r²SCAN predicts that Zn5AgSr6 [Cmmm] has a mean Bader charge (Sr) of 1.24 e, a mean Bader charge (Ag) of -1.33 e and a mean Bader charge (Zn) of -1.22 e. r2SCAN+rVV10 gives C10H8N2O4 [P2_1] a mean electron effective mass of 12.00 m_e.